Simulation summary

galena (PbS) [Fm-3m], +3% shear strain between [110] and [001]
functional: hybrid DFT (HSE06)
calculated smallest direct gap: 0.769 eV
expt.: unstrained PbS (rocksalt, Fm-3m): smallest direct gap 0.41 eV (300 K)